{"formula": "Mg2Y2Cu", "sg": "C2/c, #15", "case": "neutral Y monovacancy, 30-atom cell", "xc": "DFT-HSE06", "density of states within about 0.4 eV of the Fermi level [states/eV per atom]": 0.643}